Calculated properties

r2SCAN+SOC predicts that C₂₈H₃₄N₄O₂ (space group No. 2) has a magnitude of the valence-band spin splitting of 0.00 meV, a spin-splitting coefficient αVB of 0.00 eV Å, a spin splitting ΔCB of 0.00 meV and a conduction-band spin-splitting coefficient α of 0.00 eV Å.
r2SCAN+SOC gives Bi₂AgSe₃F (space group No. 11) a magnitude of the valence-band spin splitting of 0.00 meV, a spin-splitting coefficient αVB of 0.00 eV Å, a spin splitting ΔCB of 0.00 meV and a conduction-band spin-splitting coefficient α of 0.00 eV Å.
r2SCAN+SOC predicts that Al₄ZnAs₄Se (space group No. 160) has a magnitude of the valence-band spin splitting of 0.00 meV and a spin splitting ΔCB of 0.00 meV.
r2SCAN+SOC predicts that PtK₂TeSe (space group No. 44) has a magnitude of the valence-band spin splitting of 7 meV, a spin-splitting coefficient αVB of 0.07 eV Å and a spin splitting ΔCB of 67 meV.
r2SCAN+SOC predicts that Mg₂BaRb₃F₉ (space group No. 164) has a magnitude of the valence-band spin splitting of 0.00 meV, a spin-splitting coefficient αVB of 0.00 eV Å, a spin splitting ΔCB of 0.00 meV and a conduction-band spin-splitting coefficient α of 0.00 eV Å.
r2SCAN+SOC predicts that AlInS₃ (space group No. 11) has a magnitude of the valence-band spin splitting of 0.00 meV, a spin-splitting coefficient αVB of 0.00 eV Å, a spin splitting ΔCB of 0.00 meV and a conduction-band spin-splitting coefficient α of 0.00 eV Å.
r2SCAN+SOC gives NO3Br (space group P212121) a magnitude of the valence-band spin splitting of 6 meV, a spin-splitting coefficient αVB of 0.13 eV Å and a spin splitting ΔCB of 1 meV.
r2SCAN+SOC gives ZnLiNaH₄ (space group No. 63) a magnitude of the valence-band spin splitting of 0.00 meV, a spin-splitting coefficient αVB of 0.00 eV Å, a spin splitting ΔCB of 0.00 meV and a conduction-band spin-splitting coefficient α of 0.00 eV Å.
r2SCAN+SOC gives Na₂SO₄·8H₂O (space group No. 2) a magnitude of the valence-band spin splitting of 0.00 meV, a spin-splitting coefficient αVB of 0.00 eV Å, a spin splitting ΔCB of 0.00 meV and a conduction-band spin-splitting coefficient α of 0.00 eV Å.
r2SCAN+SOC gives NaYCO₃F₂ (space group No. 62) a magnitude of the valence-band spin splitting of 0.00 meV, a spin-splitting coefficient αVB of 0.00 eV Å, a spin splitting ΔCB of 0.00 meV and a conduction-band spin-splitting coefficient α of 0.00 eV Å.
r2SCAN+SOC predicts that SrRb₂CsBr₅ (space group No. 71) has a magnitude of the valence-band spin splitting of 0.00 meV, a spin-splitting coefficient αVB of 0.00 eV Å, a spin splitting ΔCB of 0.00 meV and a conduction-band spin-splitting coefficient α of 0.00 eV Å.
r2SCAN+SOC predicts that CuTl₂PSe₄ (space group No. 82) has a magnitude of the valence-band spin splitting of 0.00 meV and a spin splitting ΔCB of 88 meV.
r2SCAN+SOC gives C₃H₉B₃Cl₉N₃Si₃ (space group No. 161) a magnitude of the valence-band spin splitting of 0.00 meV and a spin splitting ΔCB of 0.00 meV.
r2SCAN+SOC predicts that LaSe₂F (space group No. 2) has a magnitude of the valence-band spin splitting of 0.00 meV, a spin-splitting coefficient αVB of 0.00 eV Å, a spin splitting ΔCB of 0.00 meV and a conduction-band spin-splitting coefficient α of 0.00 eV Å.
r2SCAN+SOC gives Mg₂AgCs₃Cl₈ (space group No. 164) a magnitude of the valence-band spin splitting of 0.00 meV, a spin-splitting coefficient αVB of 0.00 eV Å, a spin splitting ΔCB of 0.00 meV and a conduction-band spin-splitting coefficient α of 0.00 eV Å.
r2SCAN+SOC predicts that TaKB₂O₆ (space group No. 31) has a magnitude of the valence-band spin splitting of 0.00 meV, a spin-splitting coefficient αVB of 0.06 eV Å, a spin splitting ΔCB of 41 meV and a conduction-band spin-splitting coefficient α of 0.29 eV Å.